First-principles data

r²SCAN gives rhombohedral K2NaCu3P2 in R3m an electronic dielectric permittivity ε_el (r2SCAN meta-GGA) of 8.04.
r2SCAN+rVV10 predicts that tetragonal LiMnS2 in I4_1/amd has a calculated energy gap of 0.36 eV.